BEEF-vdW run on Ba4Pt4In2SnPbGe8 in I4mm (remark: doubtful: it includes the strain energy of another functional's geometry) finished: energy of mixing from Ba2Pt2InSnGe4 and Ba2Pt2InPbGe4 in the P4mm structure = 0.087 meV/atom